According to DFT-r2SCAN, Si on Rh's site paired with interstitial Rh in RhSi (P213) (lowest such form found) has a relaxation volume in a 128-site supercell of 22.8 Å³, a net atomic charge of antisite Si from Bader analysis of 0.95 e and a Q_Bader(Rh_i) of -2.02 e.
At the DFT-r2SCAN level, interstitial Cl in bixbyite In2O3 (Ia-3) (in the lowest form on its migration path) (remark: not checked against measurements) shows a trace of the relaxation volume tensor for q = -1, EF at the VBM of 22.6 Å³ and a V_rel (q = -1, EF = CBM) of 17.2 Å³.
At the DD-r2SCAN level, P on Si's site next to a vacancy of C in 4H-SiC (P63mc) (in its lowest form at each charge) (remark: not checked against measurements) shows a relaxation volume ΔV_rel of the 0 charge state of -2.0 Å³, a slope of the defect formation energy versus biaxial strain in the (001) plane (tensile positive) for charge state 0 of 242 meV/%, a minimum ∂E_form/∂ε over orientations, uniaxial tension along [100] with lateral relaxation, charge state 0 of 45 meV/% and a strain derivative of the defect formation energy for uniaxial stress along [100] (tensile strain positive), charge state 0, maximum over defect orientations of 200 meV/%.
At the RPBE level, Cu replacing Ti in rock-salt titanium carbide (#225) (remark: not checked against measurements) shows a relaxation volume ΔV_rel of -0.4 Å³, a formation energy sensitivity to equibiaxial tensile strain in the (001) plane, ∂E_form/∂ε of 9 meV/% and a formation energy change per unit tensile strain under [100] uniaxial stress of 3 meV/%.
According to DFT-r2SCAN, a H–H defect pair (H_i–H_i) in α-alumina (#167) (in its lowest form at each charge) (remark: not checked against measurements) has a trace of the relaxation volume tensor for q = +2, EF at the VBM of 8.4 Å³, a V_rel (q = +2, EF = CBM) of 24.3 Å³, a ∂E^f/∂ε_biax, (001) plane, tensile ε > 0, q = +2, EF = VBM of 28 meV/%, a rate of change of the formation energy with uniaxial-stress tensile strain along [100], q = +2, Fermi energy at the valence band edge, lowest value over orientations of -8 meV/% and a maximum strain derivative of the defect formation energy over orientations, uniaxial tension along [100], charge state +2, Fermi level at the VBM of 19 meV/%.
At the DFT-r2SCAN level, Sn replacing Ga in monoclinic IGZO (#10) (with its cations ordered, in its lowest form at each charge) (remark: not checked against measurements) shows a trace of the relaxation volume tensor for q = +1, EF at the VBM of 9.8 Å³, a V_rel (q = +1, EF = CBM) of 13.0 Å³, a ∂E^f/∂ε_biax, (001) plane, tensile ε > 0, q = +1, EF = VBM of 3 meV/% and a first derivative of the defect formation energy with respect to tensile strain, [100] uniaxial stress, q = +1, Fermi level pinned at the top of the valence band of -7 meV/%.
At the DFT-HSE06 level, a vacancy of Hf next to interstitial H in HfZrO4 (Pc) (an ordered alloy, in its lowest form at each charge) (remark: not checked against measurements) shows a trace of the relaxation volume tensor for q = -3, EF at the VBM of 7.1 Å³, a V_rel (q = -3, EF = CBM) of 1.9 Å³, a ∂E^f/∂ε_biax, (001) plane, tensile ε > 0, q = -3, EF = VBM of -72 meV/% and a first derivative of the defect formation energy with respect to tensile strain, [100] uniaxial stress, q = -3, Fermi level pinned at the top of the valence band of 27 meV/%.
At the DFT-r2SCAN level, Cr replacing Si in orthorhombic titanium disilicide (#70) (with a the shortest axis and c the longest) (remark: it's magnetic in only some functionals) shows a relaxation volume in a 192-site supercell of 3.9 Å³, a nearest defect atom–Si distance of 2.54 Å, a Bader charge on the Cr point-defect atom of 0.29 e and a m_loc(Cr defect), sign relative to the total moment of the cell of 2.67 Bohr magnetons.